DFT results

Q: What does r2SCAN meta-GGA give for Ta2MoRh in Fm-3m, #225?
A: The highest phonon energy is 29 meV.